DFT results

With LAK on r²SCAN geometries, we obtain for wurtzite CdSe (P6₃mc) in which Ga replaces 6.25% of the Cd atoms, a dopant density of 1.1×10²¹ cm⁻³ (regular array of uncharged dopant atoms, r2SCAN+rVV10-optimized cell of the undoped host, spin-orbit effects omitted) (remark: not checked against measurements; one dopant per cell can't show mixed charge states) a number of conduction-band electrons per donor of 1. With r2SCAN, we obtain for ZnO (P63mc) with Bi on 1.39% of the Zn sites (5.9×10²⁰ cm⁻³) (periodic array of neutral dopants, at the undoped r2SCAN lattice, no spin-orbit coupling) (remark: not checked against measurements; one dopant per cell can't show mixed charge states) a number of conduction-band electrons per donor of 1. With LAK on r²SCAN geometries, we obtain for F-doped anatase TiO2 (I41/amd) with 1.56% of the O sites substituted (9.1×10²⁰ cm⁻³) (neutral dopants arranged periodically, fixed undoped r2SCAN cell, without spin-orbit interaction) (remark: not checked against measurements) a number of conduction-band electrons per donor of 1. Calculations on cubic BN (F-43m) doped with Ge on 3.12% of the B sites (2.7×10²¹ cm⁻³) (neutral dopants arranged periodically, fixed undoped r2SCAN cell, without spin-orbit interaction) with TASK on r²SCAN geometries (remark: not checked against measurements) yield a number of conduction-band electrons per donor of 1. With HSE06 on r²SCAN geometries, we obtain for InSb (F-43m) at a substitutional Te doping level of 4.5×10²⁰ cm⁻³ (Sb-site dopant fraction x = 3.12%) (regular array of uncharged dopant atoms, r2SCAN+rVV10-optimized cell of the undoped host, spin-orbit effects omitted) (remark: not checked against measurements) a number of conduction-band electrons per donor of 1 and a computed bandgap of the undoped material of 0.317 eV. Calculations on AlP (F-43m) at a substitutional Se doping level of 7.6×10²⁰ cm⁻³ (P-site dopant fraction x = 3.12%) (neutral dopants arranged periodically, fixed undoped r2SCAN cell, without spin-orbit interaction) with HSE06 on r²SCAN geometries (remark: not checked against measurements) yield a number of conduction-band electrons per donor of 1 and a computed bandgap of the undoped material of 2.285 eV. Calculations on GaP (space group F-43m) doped with Te to 1.5×10²¹ cm⁻³ (6.25% substitution of P) (neutral dopants arranged periodically, fixed undoped r2SCAN cell, without spin-orbit interaction) with LAK on r²SCAN geometries (remark: not checked against measurements) yield a number of conduction-band electrons per donor of 1. Calculations on bismuth-doped Si3Ge (P-4m2) containing 3.8×10²⁰ cm⁻³ of substitutional Bi_Ge (3.12% of that sublattice) (ordered alloy, neutral dopants in a periodic supercell, undoped r2SCAN lattice parameters, without SOC) with LAK on r²SCAN geometries (remark: not checked against measurements) yield a number of conduction-band electrons per donor of 1. With LAK on r²SCAN geometries, we obtain for InAlP2 (P-4m2) with 6.25% S substitution for P (1.4×10²¹ cm⁻³) (ordered alloy, neutral dopants in a periodic supercell, undoped r2SCAN lattice parameters, without SOC) (remark: not checked against measurements) a number of conduction-band electrons per donor of 1. With TASK on r²SCAN geometries, we obtain for silicon-doped InAlP2 (P-4m2) containing 6.8×10²⁰ cm⁻³ of substitutional Si_In (6.25% of that sublattice) (ordered alloy, neutral dopants in a periodic supercell, undoped r2SCAN lattice parameters, without SOC) (remark: not checked against measurements) a number of conduction-band electrons per donor of 1. Calculations on ZnO (P63mc) with Ta on 1.39% of the Zn sites (5.9×10²⁰ cm⁻³) (periodic array of neutral dopants, at the undoped r2SCAN lattice, site symmetry 3m, no spin-orbit coupling) with LAK on r²SCAN geometries (remark: not checked against measurements; another form is close in energy, and other methods may prefer it; one dopant per cell can't show mixed charge states) yield a number of conduction-band electrons per donor of 1. With TASK on r²SCAN geometries, we obtain for α-Ga2O3:Ge (R-3c) with Ge_Ga on 3.12% of Ga sites, 1.3×10²¹ cm⁻³ (neutral dopants arranged periodically, fixed undoped r2SCAN cell, without spin-orbit interaction) (remark: not checked against measurements) a number of conduction-band electrons per donor of 1. With r2SCAN, we obtain for 2H-CdS (P6₃mc) with Ga substituting for 1.39% of the Cd, 2.8×10²⁰ cm⁻³ (regular array of uncharged dopant atoms, r2SCAN+rVV10-optimized cell of the undoped host, spin-orbit effects omitted) (remark: not checked against measurements) a number of conduction-band electrons per donor of 1. Calculations on In2O3 (Ia-3) doped with cerium to 9.5×10²⁰ cm⁻³ (3.12% of the indium sites) (r2SCAN cell dimensions of the dopant-free crystal, periodic neutral dopants on 6-coordinate sites with O ligands, local point group 2, spin-orbit effects excluded) with TASK on r²SCAN geometries (remark: not checked against measurements; another form is close in energy, and other methods may prefer it; one dopant per cell can't show mixed charge states; dopant states pin the Fermi level, so the carrier count is an estimate) yield a number of conduction-band electrons per donor of 0.34. With TASK on r²SCAN geometries, we obtain for cubic ZnS (F-43m) doped with Cl on 6.25% of the S sites (1.6×10²¹ cm⁻³) (neutral dopants arranged periodically, fixed undoped r2SCAN cell, without spin-orbit interaction) (remark: not checked against measurements) a number of conduction-band electrons per donor of 1. Calculations on AlP (F-43m) at a substitutional Se doping level of 3.8×10²⁰ cm⁻³ (P-site dopant fraction x = 1.56%) (neutral dopants arranged periodically, fixed undoped r2SCAN cell, without spin-orbit interaction) with HSE06 on r²SCAN geometries (remark: not checked against measurements) yield a number of conduction-band electrons per donor of 1 and a computed bandgap of the undoped material of 2.286 eV. Calculations on heavily Br-doped γ-InSe (R3m), [Br] = 3.4×10²⁰ cm⁻³ (2% of Se sites) (bulk layered crystal, neutral dopants (q = 0) in a periodic array, site coordinated by 3 In in the higher-z half of its layer, cell vectors fixed at the undoped r2SCAN+rVV10 lattice, site symmetry 3m, no spin-orbit interaction) with r²SCAN on r²SCAN+rVV10 geometries (remark: not checked against measurements; another form is close in energy, and other methods may prefer it) yield a number of conduction-band electrons per donor of 1. Calculations on 2H-MoS2 (P63/mmc) with a substitutional Re_Mo density of 7.7×10²⁰ cm⁻³ (4.17% of the Mo sublattice) (bulk layered structure, periodically repeated neutral impurities, r2SCAN+rVV10 lattice of the pure host, spin-orbit coupling not included) with r²SCAN on r²SCAN+rVV10 geometries (remark: not checked against measurements) yield a number of conduction-band electrons per donor of 1. With HSE06 on r²SCAN geometries, we obtain for ZnSe (F-43m) with I on 3.12% of the Se sites (6.9×10²⁰ cm⁻³) (periodic array of neutral dopants, at the undoped r2SCAN lattice, no spin-orbit coupling) (remark: not checked against measurements) a number of conduction-band electrons per donor of 1 and a computed bandgap of the undoped material of 2.381 eV. With r2SCAN, we obtain for In2O3 (Ia-3) doped with selenium to 9.5×10²⁰ cm⁻³ (3.12% of the indium sites) (r2SCAN cell dimensions of the dopant-free crystal, periodic neutral dopants on 6-coordinate sites with O ligands, local point group 1, spin-orbit effects excluded) (remark: not checked against measurements; another form is close in energy, and other methods may prefer it; one dopant per cell can't show mixed charge states) a number of conduction-band electrons per donor of 1. Calculations on GaSb (F-43m) at a substitutional Se doping level of 2.7×10²⁰ cm⁻³ (Sb-site dopant fraction x = 1.56%) (regular array of uncharged dopant atoms, r2SCAN+rVV10-optimized cell of the undoped host, spin-orbit effects omitted) with TASK on r²SCAN geometries (remark: not checked against measurements) yield a number of conduction-band electrons per donor of 1. Calculations on In2O3 (cubic, Ia-3) with 6.25% P occupancy of the In sublattice (1.9×10²¹ cm⁻³) (r2SCAN cell dimensions of the dopant-free crystal, periodic neutral dopants on 6-coordinate sites with O ligands, local point group 2, spin-orbit effects excluded) with r2SCAN (remark: not checked against measurements; the host is distorted throughout the cell; one dopant per cell can't show mixed charge states) yield a number of conduction-band electrons per donor of 2. With TASK on r²SCAN geometries, we obtain for cubic ZnS (F-43m) doped with I on 6.25% of the S sites (1.6×10²¹ cm⁻³) (neutral dopants arranged periodically, fixed undoped r2SCAN cell, without spin-orbit interaction) (remark: not checked against measurements) a number of conduction-band electrons per donor of 1.